Calculations on the (100) surface of BaAu2BiSb (P4/nmm) (9.9 Å film) with HSE06 (remark: doubtful: it includes the strain energy of another functional's geometry) yield a surface energy of 0.49 J/m².
Calculations on a (010)-oriented CoPTe surface (P2$_{1}$/c, No. 14) (8.7 Å film) with mBEEF (remark: doubtful: it includes the strain energy of another functional's geometry) yield a surface energy of 1.03 J/m².
With PBEsol, we obtain for a (100)-oriented RuIn$_{3}$ surface (Pnma, No. 62) (3.6 Å film) a surface energy of 0.93 J/m².
Calculations on a (001)-oriented ordered Ge$_{0.5}$Si$_{0.5}$O$_{2}$ surface (P2$_{1}$/c, No. 14) (9.4 Å film) with SCAN (remark: doubtful: it includes the strain energy of another functional's geometry) yield a surface energy of 1.98 J/m².
Calculations on a (110)-oriented W$_{3}$Cr surface (Fm$\bar{3}$m, No. 225) (8.7 Å film) with vdW-DF-cx (remark: doubtful: it includes the strain energy of another functional's geometry) yield a surface energy of 3.79 J/m².
Calculations on the (100) surface of KPdH (Cmcm) (10.9 Å film) with vdW-DF2 (remark: doubtful: it includes the strain energy of another functional's geometry) yield a surface energy of 0.39 J/m².
Calculations on a (010)-oriented Zr$_{6}$FeCo$_{5}$ surface (Cmmm, No. 65) (6.7 Å film) with PBEsol+SOC (remark: doubtful: it includes the strain energy of another functional's geometry) yield a surface energy of 1.84 J/m².
Calculations on the (001) surface of Cs5HBr4 (I4/mmm) (17.6 Å film) with PBEsol yield a surface energy of 0.09 J/m².
Calculations on the (001) surface of Pt5PdCu6 (P2/m) (19.5 Å film) with r²SCAN yield a surface energy of 1.59 J/m².
With PET-OMat-S (machine-learned potential), we obtain for the (100) surface of Co8Pt3 (C2/m) (3.9 Å film) a surface energy of 2.35 J/m².
Calculations on the (11-20) surface of Li3YAs2 (P-3m1) (12.6 Å film) with PBEsol yield a surface energy of 0.96 J/m².
With HSE06, we obtain for a (11$\bar{2}$0)-oriented CoPdCuSn surface (P3m1, No. 156) (7.8 Å film) (remark: doubtful: it includes the strain energy of another functional's geometry) a surface energy of -1.09 J/m².
With HISS+SOC, we obtain for the (100) surface of K2NaSbO4 (I-4) (15.3 Å film) (remark: doubtful: it includes the strain energy of another functional's geometry) a surface energy of 0.33 J/m².
Calculations on the (10-10) surface of Zr6CO2 (P-31m) (4.9 Å film) with SevenNet-0 (machine-learned potential) yield a surface energy of 1.03 J/m².
With LDA, we obtain for a (110)-oriented NiCu$_{2}$Zn$_{3}$ surface (P4/mmm, No. 123) (7.5 Å film) a surface energy of 2.28 J/m².
Calculations on a (001)-oriented NbIrB$_{3}$ surface (Cmcm, No. 63) (9.5 Å film) with PBEsol yield a surface energy of 2.81 J/m².
Calculations on the (110) surface of Ti2CO (I41/amd) (7.5 Å film) with vdW-DF2 (remark: doubtful: it includes the strain energy of another functional's geometry) yield a surface energy of 2.51 J/m².
Calculations on the (110) surface of NaO (Cmce) (10.7 Å film) with r²SCAN+D3(BJ)-ATM yield a surface energy of 0.76 J/m².
Calculations on the (101) surface of Hf3RhCu2 (P4/mmm) (9.2 Å film) with PBEsol yield a surface energy of 2.16 J/m².
Calculations on a (110)-oriented PdAu$_{2}$Sn$_{2}$Sb$_{2}$ surface (C2/m, No. 12) (3.9 Å film) with HISS+SOC (remark: doubtful: it includes the strain energy of another functional's geometry) yield a surface energy of 0.62 J/m².
Calculations on a (10$\bar{1}$0)-oriented KScSe$_{2}$ surface (P$\bar{3}$m1, No. 164) (13.6 Å film) with LAK (remark: doubtful: it includes the strain energy of another functional's geometry) yield a surface energy of 0.46 J/m².
Calculations on the (100) surface of FePdNi4 (C2/m) (7.5 Å film) with PET-OMat-S (machine-learned potential) yield a surface energy of 2.25 J/m².
Calculations on a (110)-oriented ReGaSi surface (P4/nmm, No. 129) (4.5 Å film) with PBEsol yield a surface energy of 2.25 J/m².
With PBEsol, we obtain for a (100)-oriented LaPdZnGe$_{2}$ surface (I$\bar{4}$m2, No. 119) (4.2 Å film) a surface energy of 1.30 J/m².
Calculations on the (10-10) surface of Hf6GaP2 (P-62m) (6.2 Å film) with optB88-vdW (remark: doubtful: it includes the strain energy of another functional's geometry) yield a surface energy of 1.95 J/m².
With r²SCAN+rVV10, we obtain for a (100)-oriented ordered Cd$_{0.8}$Hg$_{0.2}$S$_{0.8}$Te$_{0.2}$ surface (Imm2, No. 44) (8.5 Å film) (remark: doubtful: it includes the strain energy of another functional's geometry) a surface energy of 0.45 J/m².
Calculations on a (010)-oriented La$_{6}$GeTe$_{3}$S$_{2}$ surface (C2/m, No. 12) (12.9 Å film) with SevenNet-l3i5 (machine-learned potential) yield a surface energy of 0.56 J/m².
Calculations on a (0001)-oriented Ta$_{2}$MoCo$_{9}$ surface (P$\bar{3}$m1, No. 164) (12.4 Å film) with r²SCAN yield a surface energy of 2.98 J/m².
With HISS, we obtain for a (100)-oriented ordered Mg$_{0.5}$Zn$_{0.5}$O surface (P4/nmm, No. 129) (7.5 Å film) (remark: doubtful: it includes the strain energy of another functional's geometry) a surface energy of 2.13 J/m².
Calculations on a (100)-oriented LaAuZn$_{2}$In surface (I$\bar{4}$m2, No. 119) (8.7 Å film) with PBEsol yield a surface energy of 1.00 J/m².
Calculations on a (100)-oriented Zr$_{4}$RhGa surface (I422, No. 97) (16.6 Å film) with OFR2 (remark: doubtful: it includes the strain energy of another functional's geometry) yield a surface energy of 1.95 J/m².
Calculations on a (11$\bar{2}$0)-oriented Zr$_{3}$N surface (R$\bar{3}$c, No. 167) (14.0 Å film) with PBEsol yield a surface energy of 2.38 J/m².